the gas-phase dissociative electron attachment e⁻ + MeN=CH2 → CH3NCH + H⁻, parent molecule: N-methylmethanimine by ωB97M-V//ωB97X-D3(BJ) (remark: not checked against measurements) → thermochemical threshold energy at 0 K 3.34 eV
gaseous GeHF, name: fluorogermylene by binary-encounter-Bethe (BEB) theory on Hartree-Fock orbitals with an ωB97M-V threshold → peak total electron-impact ionization cross section 4.61 Å²
gas-phase dissociative ionization e⁻ + Hf(OiPr)3 → Hf(OiPr)2 + OiPr⁺ (rearranged) + 2 e⁻ by B2GP-PLYP-D3(BJ)//ωB97X-D3(BJ) (remark: not checked against measurements) → thermochemical threshold energy at 0 K 10.59 eV
SiO2 on Si(001) (model 4), O atom (bonded to 2 Si at 1.64 Å with an angle of 130°; 3.6 Å from the defect's centre; 1.2 Å into the amorphous SiO2 from the interface) at a Si dangling bond (backed by three Si, a model of the Pb1 centre) (charge 0; spin moment 1 μB; 0.8 Å into the Si from the interface) in a stack by HSE06 ΔSCF (remark: atoms' shifts narrowly missed their lab check; one small model of the interface; the mean of any spin-split line) → core-level O 1s binding-energy shift (relative to the same atom without the defect) -0.02 eV